Ge0.0625Si0.9375/Ge0.25Si0.75, strained to Si (001) was studied in HSE06 + spin-orbit coupling, where its CBO (Ge0.25Si0.75 relative to Ge0.0625Si0.9375) equals 0.061 eV, its VBO (Ge0.0625Si0.9375 relative to Ge0.25Si0.75) equals -0.198 eV, its calculated bandgap of Ge0.0625Si0.9375 equals 1.073 eV and its calculated bandgap of Ge0.25Si0.75 equals 0.935 eV.
Pb0.5Ba0.5SnO3/PbZrO3, strained to PbZrO3 (001) was studied in a dielectric-dependent hybrid + spin-orbit coupling (remark: this method failed a lab check: barrier for electrons), where its CBO (PbZrO3 relative to Pb0.5Ba0.5SnO3) equals 1.461 eV.
YPt3 on an InAlP2(001) substrate was studied in r²SCAN, where its interface energy per unit area equals 0.07 J m-2.
Cmc21 HfGeTe4(010) on Immm CsO(011) was studied in r2SCAN+rVV10 with HSE06 band edges, where its VBO (HfGeTe4 relative to CsO) equals 0.47 eV and its CBO (HfGeTe4 relative to CsO) equals -2.10 eV.
Within r2SCAN+rVV10 with HSE06 band edges, Cd(0001)/β-YF3-structured YF3(010) is found to have a Schottky barrier to the conduction band of 3.34 eV.
Within a dielectric-dependent hybrid + spin-orbit coupling, KNbO3/Ca0.5Pb0.5SnO3 on SrTiO3(001) (remark: this method failed a lab check: barrier for electrons) is found to have a CBO (Ca0.5Pb0.5SnO3 relative to KNbO3) of 1.466 eV.
Within r2SCAN+rVV10, a rutile IrO2(110)/spinel ZnRh2O4(100) stack (remark: this method failed a lab check: work of separation) is found to have an interface separation energy of 2.77 J m-2.
an a-SiO2/largely crystalline HfO2 stack with a dipole layer of 50% Cs/50% Nb oxide was studied in r²SCAN (remark: a learned potential made the glass), where its Vth shift equals -1.120 V, its thickness added by the inserted layer equals 3.677 Å and its per-cation energy referenced to the corresponding crystalline oxide equals -1.260 eV.
Fd-3m ZrW2(100) on Cmcm InI(010) was studied in r2SCAN+rVV10 with HSE06 band edges (remark: this method failed a lab check: a barrier's change between two metals on one substrate), where its Schottky barrier to the conduction band equals 0.45 eV and its Schottky barrier to the valence band equals 0.97 eV.
Within r²SCAN, ScGa2 on c-BN(110) is found to have an interface energy per unit area of 2.50 J m-2.
Within r2SCAN+rVV10 with HSE06 band edges, the PtSSe/W0.25Mo0.75Se2 vdW heterojunction is found to have a CBO (PtSSe relative to W0.25Mo0.75Se2) of -0.117 eV.
Within dielectric-dependent PBE0, amorphous Si0.9Sc0.1O1.95 on GaN (remark: a learned potential made the glass) is found to have a calculated band gap of the dielectric of 9.126 eV.